{"formula": "Al-terminated D513 Pd2Al3(0001) with a flat, clean surface", "case": "slab cut with (Pd) as the second layer, 1.02 Å beneath the top one, primitive surface mesh", "xc": "r²SCAN + Boltzmann transport", "remark": "this method missed its lab check on pure metals", "degree of diffuse electron scattering, 1 - p (0 when purely specular)": 0.089, "resistivity increase due to surface scattering times film thickness, per surface, for thick films [μΩ cm nm]": 1.88, "degree of diffuse electron scattering 1 - p without relaxation (0 when purely specular)": 0.093, "(ρ_film − ρ0)·t/2 for a thick film with two identical, totally diffuse surfaces [μΩ cm nm]": 21.04}
{"formula": "Nb5Ga4", "sg": "P6_3/mcm", "case": "crystal structure from r2SCAN", "xc": "LAK + Boltzmann transport with a constant relaxation time", "remark": "the same calculation in r2SCAN missed its lab check on Hall coefficients for a constant mean free path; the mean Hall coefficient's sign depends on the scattering that is assumed", "295 K ordinary Hall coeff. (low field, B along a, − for electrons, + for holes) [×10⁻¹⁰ m³/C]": 5.45, "ordinary weak-field Hall coefficient at 295 K with the field along the c axis (negative for electron-like carriers) [×10⁻¹⁰ m³/C]": -12.8, "direction-averaged initial slope dρ_H/dB of the ordinary Hall resistivity at 295 K (negative if electron-like) [×10⁻¹⁰ m³/C]": -0.647}
{"formula": "bare Cu(111) versus amorphous SiO2 with 4.1 OH per nm²", "case": "initial uptake of HfCl4 after the inhibitor pyridine (100 Pa; a full layer wherever it stays), precursor at 10 Pa", "xc": "transition-state theory on r²SCAN+rVV10 (no better than guessing on published processes)", "remark": "this method missed its lab check on sticking probabilities; first steps on ideal surfaces, not a film's selectivity; one patch of a glass that a learned potential made; the limits are for a further step that takes 1 s or no time; the slab has a lower form; this approach missed its lab check on selectivity; uptake on Cu(111) is rough", "lower bound on log10(r_uptake on Cu(111) / r_uptake on SiO2) at 150 °C": -20.7, "lower bound on log10(r_uptake on Cu(111) / r_uptake on SiO2) at 250 °C": -19.8, "lower bound on log10(r_uptake on Cu(111) / r_uptake on SiO2) at 350 °C": -7.1, "log10(uptake rate on Cu(111) / uptake rate on SiO2) at 150 °C, upper limit": -10.7, "log10(uptake rate on Cu(111) / uptake rate on SiO2) at 250 °C, upper limit": -9.4, "log10(uptake rate on Cu(111) / uptake rate on SiO2) at 350 °C, upper limit": 0.0}
{"formula": "amorphous In2O3", "case": "In atom (with a share of the trapped electrons; neighbours O at 2.13, 2.16 and 2.19 Å; nearest metal In at 3.18 Å; 2.95 Å from the defect) at interstitial H (charge -1; as a hydroxyl; nearest metals In at 2.9 Å, In at 2.9 Å, In at 2.9 Å, In at 3.0 Å and In at 3.0 Å)", "xc": "r2SCAN", "remark": "such values missed their lab check, which had only other elements; a learned potential made the glass; it may ionize in a larger cell; metals trap two of the electrons, and in HSE06 such forms are almost never as stable as charge +1; includes a lasting rearrangement of the glass", "¹¹⁵In NMR quadrupolar coupling parameter C_Q [MHz]": 171, "quadrupolar asymmetry parameter ηQ": 0.60}
{"formula": "isolated neutral Xe–Os atom pair", "case": "lowest state found, impact parameter b = 0, vs. Ecm", "xc": "scalar-relativistic MP2", "remark": "not checked against measurements; lacks spin-orbit coupling, which matters here; less sure, as one determinant describes the pair poorly", "distance of closest approach at 3 eV [angstrom]": 2.134}
{"formula": "MoI4 + NH3 → MoH(NH2)I4 (gas phase, oxidative addition)", "xc": "r²SCAN-D4//ωB97X-D3(BJ)", "remark": "the same calculation in ωB97M-V missed its lab check on activation energies", "ΔH‡ (298 K, triplet path, vs. separated reactants) [kJ/mol]": 160.5}
{"formula": "amorphous In-Ga-Zn oxide (In:Ga:Zn = 4:2:3)", "case": "O atom (bonded to 2 In and 1 Ga; 3.75 Å from the defect) at interstitial H (charge -1; as a hydroxyl; nearest metals Zn at 2.3 Å, Ga at 2.5 Å, Zn at 2.6 Å, In at 2.8 Å and Zn at 2.9 Å)", "xc": "HSE06 on r²SCAN geometries", "remark": "such values missed their lab check; a learned potential made the glass; it may ionize in a larger cell; metals trap two of the electrons, and in HSE06 such forms are almost never as stable as charge +1; includes a lasting rearrangement of the glass; the sign means little, as η is near 1", "electric quadrupole coupling constant C_Q of the O-17 nucleus [MHz]": -4.58}
{"formula": "ZrO2 in the antipolar Pbca structure with a cation-site Si doping level of 6.25%", "case": "epitaxially strained to the (111) plane of the polar phase at 0% biaxial strain, in its own lowest-energy orientation, single Zr30Si2O64 SQS", "xc": "r²SCAN+rVV10", "effective coordination number of silicon": 4.3, "mean bond distance of Si to its bonded neighbours [angstrom]": 1.724, "effective coordination number of zirconium": 6.7, "mean bond distance of Zr to its bonded neighbours [angstrom]": 2.148, "effective coordination number of oxygen": 3.1, "mean bond distance of O to its bonded neighbours [angstrom]": 2.093}